First-principles data

In₃GaAl₃N₇ (Cm); hybrid DFT (HSE06); calculated VBM–CBM gap 2.13 eV
Mg3CdO4 (Pmn21), Cu substituting for Cd, 1 in 4; hybrid DFT (HSE06); calculated HOMO-LUMO energy gap ΔE_HL 3.307 eV; total magnetization of the cell 1 μ_B; maximum atom-resolved spin moment 0.783 μ_B
HfS₃ (P2₁/m), Pd atom occupying a Hf lattice site, 1 out of 8; TM (remark: doubtful); calculated largest gap near E_F 0.549 eV [experimental value: undoped HfS3 (ZrSe3 type, P21/m): optical gap = 1.95 eV (diffuse reflectance spectroscopy)]
YPd₃Ga₄ (P4/mmm), Zn atom occupying a Ga lattice site, 1 out of 16; DFT (r2SCAN); substitution energy E_sub 0.28 eV
Nb₈Mn (I4/mmm); vdW-DF3-opt2; density of states N(E) averaged over approximately E_F ± 0.4 eV 1.149 states/eV per atom
GaAlAs2 (P-3m1), (11-20) surface, 9.4 Å film; hybrid DFT (HSE06) (remark: doubtful: it includes the strain energy of another functional's geometry); specific surface energy 0.49 J m-2
Mg₂PtAl(0001) surface (P6₃/mmc), 12.9-Å-thick slab; hybrid DFT (HSE06); calculated VBM–CBM gap 0.00 eV
CaP (P6̄2m); hybrid DFT (HSE06) (remark: doubtful: it includes the strain energy of another functional's geometry); heat of formation -1.18 eV atom⁻¹